[HSE06-D3(BJ)//r2SCAN+rVV10] H:Si(110) surface, neutral Sb atom on Si's site, cell area 1.25 nm² (remark: its k-points omit Γ, so the gap may be too wide): computed gap of the thin slab with its surface states (with Sb in the top atomic layer, without that site's H) = 1.90 eV, highest occupied level of the slab (with Sb in the top atomic layer, without that site's H, relative to vacuum) = -5.28 eV, lowest unoccupied level of the slab (with Sb in the top atomic layer, without that site's H, relative to vacuum) = -3.38 eV
[HSE06-D3(BJ)//r2SCAN+rVV10] hydrogen-passivated Si0.5Ge0.5(100)-2×1 surface with a single H bonded to every dimer atom, etch step F2(g) → F (on the site's neighbour Ge) + F (on the site's neighbour Ge), with the surface's Ge-Ge parted (the first reaction of F2 near the Si-Ge back bond of (*Ge)(*GeH)(*Si)SiH), at a site with one Si that starts bonded to H at 1.49, Si at 2.36, Ge at 2.40 and Ge at 2.45 Å, 1.22 nm² cell (remark: its electronic state is in doubt; its k-points omit Γ, so the gap may be too wide; one random arrangement of the alloy): computed electronic gap of the thin slab model with surface-bound products, counting surface states = 0.23 eV
[r2SCAN+rVV10] α-cristobalite SiO2(101) with 4.9 Si-H per nm², etch step (*O)3SiH + HF(g) → (*O)3SiF + H2(g) (HF replacing H), 1.63 nm² cell: computed pre-reaction bandgap of the thin slab with surface states = 7.39 eV, computed thin-slab energy gap at the reaction saddle point, taking surface states into account = 7.32 eV, computed thin-slab band gap including surface states after the reaction step and removal of any gaseous product = 7.35 eV
[HSE06-D3(BJ)//r2SCAN+rVV10] Si(100)-(2×1) fully covered by NH2–Si–Si–H dimers, all oriented the same way within the row, etch step (*Si)2(*SiH)Si(NH2) + HBr(g) → (*Si)2(*SiH)SiBr + NH3(g) (HBr replacing NH2), cell area 1.18 nm² (remark: its k-points omit Γ, so the gap may be too wide): computed pre-reaction bandgap of the thin slab with surface states = 1.96 eV, slab HOMO energy vs. vacuum before the reaction step = -4.84 eV, vacuum-aligned LUMO level of the starting slab = -2.87 eV, computed thin-slab band gap including surface states after the reaction step and removal of any gaseous product = 2.00 eV, vacuum-referenced energy of the slab's highest occupied state after reaction and desorption of any volatile product = -5.16 eV, lowest unoccupied energy level of the slab relative to vacuum after the reaction step and removal of any gaseous product = -3.16 eV
[HSE06-D3(BJ)//r2SCAN+rVV10] amorphous Si3N4 slab bearing 4.3 NH2 and 4.3 NH per square nanometer of surface, etch step (*N)3Si(NH2) + H2O(g) → (*N)3Si(OH) + NH3(g) (H2O replacing NH2), Si site, reactant r(Si-N) = 1.72, 1.75, 1.77, 1.77 Å, rupture of the 1.72 Å bond, A_cell = 1.16 nm² (remark: its edge-sharing tetrahedra may be unusually reactive; one patch of a glass that a learned potential made; one site of one small amorphous model; the surface is metastable, as it has a lower form): computed thin-slab band gap including surface states after the reaction step and removal of any gaseous product = 4.46 eV, vacuum-referenced energy of the slab's highest occupied state after reaction and desorption of any volatile product = -5.34 eV, lowest unoccupied energy level of the slab relative to vacuum after the reaction step and removal of any gaseous product = -0.87 eV
[r2SCAN+rVV10] amorphous Si2N2O with 1.7 × 10¹⁴ NH2/cm², 3.4 × 10¹⁴ OH/cm² and 3.4 × 10¹⁴ NH/cm², etch step (*NH)(*O)SiF2 + H2O(g) → (*NH)SiF2(OH) + *OH (H2O breaking the Si-O back bond; once the site has reacted with 1 HF), at the Si that starts bonded to F at 1.58, F at 1.60, O at 1.62 and N at 1.68 Å, whose 1.62 Å bond breaks, 1.18 nm² cell (remark: one patch of a glass that a learned potential made; one site of one small amorphous model; the surface is metastable, as it has a lower form): computed pre-reaction bandgap of the thin slab with surface states = 4.40 eV, computed thin-slab energy gap at the reaction saddle point, taking surface states into account = 4.41 eV
[HSE06-D3(BJ)//r2SCAN+rVV10] AlN(0001), with NH2 on three in four of the top Al atoms and NH3 on the rest, etch step *Al + *NH2 + HCl(g) → *Al-Cl + NH3(g) (HCl turning NH2 into NH3), 1.00 nm² cell (remark: one edge is a state of the slab's back; the polar slab has an unscreened field): computed pre-reaction bandgap of the thin slab with surface states = 3.42 eV, slab HOMO energy vs. vacuum before the reaction step = -5.89 eV, vacuum-aligned LUMO level of the starting slab = -2.47 eV
[HSE06-D3(BJ)//r2SCAN+rVV10] clean MgO(100) surface, etch step HCl(g) → Cl (on 1 Mg) + H (on 1 O) (HCl splitting its H-Cl bond, starting over Mg and O), cell area 1.41 nm²: computed pre-reaction bandgap of the thin slab with surface states = 4.86 eV, slab HOMO energy vs. vacuum before the reaction step = -6.12 eV, vacuum-aligned LUMO level of the starting slab = -1.26 eV, computed electronic gap of the thin slab model with surface-bound products, counting surface states = 4.90 eV
[HSE06-D3(BJ)//r2SCAN+rVV10] 4H-SiC(000-1) surface covered with H atoms, neutral S atom on C's site, cell area 0.98 nm² (remark: its k-points omit Γ, so the gap may be too wide; the dopant has lost some of that site's bonds): computed gap of the thin slab with its surface states (with S in the top atomic layer) = 3.13 eV, highest occupied level of the slab (with S in the top atomic layer, relative to vacuum) = -4.83 eV, lowest unoccupied level of the slab (with S in the top atomic layer, relative to vacuum) = -1.69 eV
[HSE06-D3(BJ)//r2SCAN+rVV10] Ge(110), with one H on each top Ge atom, etch step (*Ge)(*GeH)2GeH + H2O(g) + NH3(g) → (*Ge)(*GeH)2Ge(OH) + H2(g) + NH3(g) (H2O replacing H, with NH3 as the proton's relay), 1.36 nm² cell (remark: its k-points omit Γ, so the gap may be too wide): computed pre-reaction bandgap of the thin slab with surface states = 2.47 eV, slab HOMO energy vs. vacuum before the reaction step = -5.15 eV, vacuum-aligned LUMO level of the starting slab = -2.68 eV, computed thin-slab energy gap at the reaction saddle point, taking surface states into account = 2.36 eV, computed thin-slab band gap including surface states after the reaction step and removal of any gaseous product = 2.47 eV, vacuum-referenced energy of the slab's highest occupied state after reaction and desorption of any volatile product = -5.30 eV
[HSE06-D3(BJ)//r2SCAN+rVV10] clean α-Al2O3(0001) surface, etch step CH2F2(g) → CH2F (on 1 O) + F (on 1 Al) (CH2F2 breaking its C-F bond), cell area 1.37 nm²: computed pre-reaction bandgap of the thin slab with surface states = 6.16 eV, slab HOMO energy vs. vacuum before the reaction step = -7.43 eV, vacuum-aligned LUMO level of the starting slab = -1.28 eV, computed thin-slab energy gap at the reaction saddle point, taking surface states into account = 4.28 eV, computed electronic gap of the thin slab model with surface-bound products, counting surface states = 5.87 eV
[HSE06-D3(BJ)//r2SCAN+rVV10] clean InP(110), reaction Al(CH3)3(g) → Al(CH3)2* + CH3* (dissociative adsorption; Al(CH3)2 goes to the P atom and CH3 to the In atom) at two bonded surface atoms (bare In and bare P), 1.47 nm² cell (remark: its k-points omit Γ, so the gap may be too wide): computed pre-reaction bandgap of the thin slab with surface states included = 2.37 eV, slab HOMO energy vs. vacuum before reaction = -5.83 eV, E_LUMO − E_vac of the slab before reaction = -3.46 eV, computed E_LUMO − E_HOMO of the thin slab in the TS configuration (surface states counted) = 2.43 eV, computed E_gap (thin slab, incl. surface states, products adsorbed) = 2.45 eV
[HSE06-D3(BJ)//r2SCAN+rVV10] clean Si(001)-2×1, strained by −3.0% in its plane, neutral C atom on Si's site, 2.22 nm² cell (remark: its k-points omit Γ, so the gap may be too wide): computed gap of the thin slab with its surface states (with C in the fourth atomic layer (under a dimer row)) = 1.04 eV, highest occupied level of the slab (with C in the fourth atomic layer (under a dimer row), relative to vacuum) = -5.43 eV, lowest unoccupied level of the slab (with C in the fourth atomic layer (under a dimer row), relative to vacuum) = -4.38 eV, computed gap of the thin slab with its surface states (with C in the sixth atomic layer) = 1.09 eV, highest occupied level of the slab (with C in the sixth atomic layer, relative to vacuum) = -5.45 eV, lowest unoccupied level of the slab (with C in the sixth atomic layer, relative to vacuum) = -4.37 eV
[HSE06-D3(BJ)//r2SCAN+rVV10] fluorinated β-Ga2O3(010), with 2.9 terminal F and 8.7 bridging F per nm², etch step *GaF2 + HF(g) → *GaF2-F + H (on 1 F) (HF splitting its H-F bond), at a site with one Ga that starts bonded to F at 1.75, F at 1.99, O at 1.87, O at 1.87 and O at 2.05 Å, 1.37 nm² cell (remark: the path only exchanges a proton, and ends with the molecule whole; the surface is metastable, as it has a lower form): computed electronic gap of the thin slab model with surface-bound products, counting surface states = 4.51 eV